DFT results

PBEsol with a finer k-mesh on r2SCAN+rVV10 geometries gives a short-circuited metal-insulator-metal stack (metal: Au(111), insulator: wurtzite AlN(0001)) (8 cation layers thick, fcc Au strained to match the film, abrupt interfaces, single domain) (remark: the same calculation in r2SCAN+rVV10 missed its lab check; the electrode is strained by up to 6.6%; includes any change in the interface's bonding) a switching-induced shift of the electron injection barrier (P away from minus toward the electrode) of 1.07 eV.